HSE06 predicts that NaFeTi₃O₈ (Cm, no. 8) has a net magnetic moment of 0.00 μB/atom.
r²SCAN gives Cu₄ZnAl (P3m1, no. 156) a net magnetic moment of 0.00 μB/atom.
r2SCAN+rVV10 predicts that CsSb₅Te₈ (C2/m, no. 12) has a net magnetic moment of 0.00 μB/atom.
r²SCAN gives Y₆Sb₅ (C2/m, no. 12) a net magnetic moment of 0.00 μB/atom.
PBEsol predicts that ScZr₂N (Cmmm, no. 65) has a net magnetic moment of 0.00 μB/atom.
r2SCAN+U gives Co₁₀Ge₃O₁₆ (R3̄m, no. 166) a net magnetic moment of 0.41 μB/atom.
r2SCANh gives Sr₃Cu₂Sc₂O₅S₂ (I4/mmm, no. 139) a net magnetic moment of 0.00 μB/atom.
r²SCAN gives Ti₄ZnN₂ (Cmcm, no. 63) a net magnetic moment of 0.00 μB/atom.
r2SCAN+rVV10 gives YGa₂ (P6/mmm, no. 191) a net magnetic moment of 0.00 μB/atom.
r2SCAN+U gives MgMnO₃ (R3̄, no. 148) a net magnetic moment of 0.60 μB/atom.
r²SCAN gives CdGa₂SiAs₄ (I4̄2m, no. 121) a net magnetic moment of 0.00 μB/atom.
r2SCANh predicts that Ca₂BiO₂(AsO₄) (Cmc2₁, no. 36) has a net magnetic moment of 0.00 μB/atom.
r2SCAN+rVV10 predicts that Heusler ScPd₂Sn has a net magnetic moment of 0.00 μB/atom.
r2SCAN+U gives α-PbO2-type manganese difluoride a net magnetic moment of 0.00 μB/atom.
r²SCAN gives V₅Ga₂C₃ (R3̄m, no. 166) a net magnetic moment of 0.00 μB/atom.
r²SCAN gives tetragonal spinel CuRh₂O₄ a net magnetic moment of 0.14 μB/atom.
r²SCAN gives Li2GeVO5 (P4/nmm) (remark: the magnetic order is undecided) a net magnetic moment of 0.00 μB/atom.
r²SCAN gives MoRu₂ (C2/m, no. 12) a net magnetic moment of 0.00 μB/atom.
HSE06 predicts that alpha-cadmium diphosphide has a net magnetic moment of 0.00 μB/atom.
r2SCAN+rVV10 predicts that TlPbSe₂ (C2/m, no. 12) has a net magnetic moment of 0.00 μB/atom.
r²SCAN predicts that CaY₂Se₄ (P2/m, no. 10) has a net magnetic moment of 0.00 μB/atom.
r²SCAN gives ZrTaN3 (Pnma) a net magnetic moment of 0.00 μB/atom.
r²SCAN predicts that Mn₂ZnGa (P4/mmm, no. 123) has a net magnetic moment of 0.00 μB/atom.
r²SCAN predicts that Fe₃Sn₂Ge₃ (P1̄, no. 2) has a net magnetic moment of 0.87 μB/atom.
r2SCAN+U predicts that defect chalcopyrite cadmium thiogallate (I4̄, no. 82) has a net magnetic moment of 0.00 μB/atom.
r²SCAN gives FeRh₇ (Fm3̄m, no. 225) a net magnetic moment of 0.00 μB/atom.
r²SCAN predicts that Mn6Co5Ga (P3m1) has a net magnetic moment of 1.50 μB/atom.
r²SCAN gives BaSrAl4O8 (Imm2) a net magnetic moment of 0.00 μB/atom.
r²SCAN gives CeAlSi2 (P-3m1) (remark: the magnetic order is undecided) a net magnetic moment of 0.25 μB/atom.
r2SCAN+rVV10 predicts that KDy₂Cu₃S₅ (Cmcm, no. 63) (remark: 4f moments left out) has a net magnetic moment of 0.00 μB/atom.
PBEsol gives La₃Si₂ (P4/mbm, no. 127) a net magnetic moment of 0.00 μB/atom.
r2SCAN+U predicts that Cu₉(PO₄)₈ (P1̄, no. 2) (remark: the magnetic order is undecided) has a net magnetic moment of 0.06 μB/atom.